Calculations on a freestanding sheet of V₃ReS₈ with r²SCAN yield an IP of 6.2 eV.
With PBEsol, we obtain for the (0001) surface plane of rh-indium oxide (7.3-Å-thick slab) an IP of 6.8 eV. In the lab, In2O3 (Ia-3) shows an ionisation energy of 8.15 eV.
With BLYP, we obtain for the (010) surface of TiGeO4 (Cmmm) (6.5 Å film) an IP of 7.5 eV.
Calculations on the (112̄0) surface plane of ordered Ga₀.₅Al₀.₅As (R3m) (6.0-Å-thick slab) with BLYP yield an IP of 4.9 eV.
With r²SCAN, we obtain for the (100) surface plane of CsAg₃S₂ (C2/m) (14.6-Å-thick slab) an IP of 4.1 eV.
Calculations on the (112̄0) surface plane of CdHgAsI (R3m) (9.2-Å-thick slab) with PBEsol yield an IP of 5.3 eV.
With LDA, we obtain for a freestanding sheet of Ga₃TeSe₂ an IP of 5.7 eV.
With PBEsol, we obtain for the (010) surface plane of La₂ScInO₆ (P2₁/c) (8.8-Å-thick slab) an IP of 5.7 eV.
Calculations on a freestanding sheet of CdI2-type hafnium diselenide (3 ML) with LDA yield an IP of 5.5 eV.
With r2SCAN+D3(BJ), we obtain for a freestanding sheet of ordered InSe₀.₅S₀.₅ (R3m) (2 ML) (remark: doubtful) an IP of 6.3 eV.
With LDA, we obtain for the (112̄0) surface plane of InAlPAs (R3m) (4.0-Å-thick slab) an IP of 5.7 eV.
Calculations on the (112̄0) surface plane of Li₂TaNbO₆ (R3̄) (10.4-Å-thick slab) with PBE yield an IP of 6.8 eV.
With HSEsol, we obtain for the (110) surface plane of SnS₂ (tin disulfide) (I4̄2d) (9.5-Å-thick slab) an IP of 7.0 eV. As measured, SnS2 (P-3m1) has an ionisation energy of 6.54 eV.
With HSE06@PBE, we obtain for the (112̄0) surface plane of GaAlO₃ (R3̄) (4.9-Å-thick slab) an IP of 8.1 eV.
With rVV10, we obtain for a freestanding sheet of BN (boron nitride) (P6̄m2) (3 ML) an IP of 5.8 eV.
With PBEsol, we obtain for a sheet of GeSe an IP of 4.7 eV.
Calculations on a freestanding sheet of ordered Sn₀.₅Si₀.₅P with PBEsol (remark: doubtful) yield an IP of 5.5 eV.
With PBEsol, we obtain for the (100) surface plane of tetragonal hafnium oxide (8.9-Å-thick slab) an IP of 5.1 eV.
Calculations on the (112̄0) surface plane of Ga₂Al₃As₄Sb (R3m) (4.1-Å-thick slab) with PBE yield an IP of 5.4 eV.
With PBEsol, we obtain for the (112̄0) surface plane of ordered Cd₀.₅Zn₀.₅Se (P3m1) (4.1-Å-thick slab) an IP of 6.0 eV.
Calculations on the (100) surface plane of Cs₂FI (P4/mbm) (8.7-Å-thick slab) with HSE06 yield an IP of 4.0 eV.
With r²SCAN, we obtain for the (112̄0) surface plane of ordered MgS₀.₅Se₀.₅ (R3̄m) (5.6-Å-thick slab) an IP of 4.8 eV.
With PBE+D3(BJ), we obtain for a freestanding sheet of SnO (tin monoxide) (Pmn2₁) (2 ML) an IP of 5.1 eV. When SnO (P4/nmm) is measured, the ionisation energy is 4.65 eV (film, p-type, measured in air, photoelectron spectroscopy in air).
With LDA, we obtain for a freestanding sheet of HfSn₂SSe₅ (Cm) (2 ML) (remark: doubtful) an IP of 6.1 eV.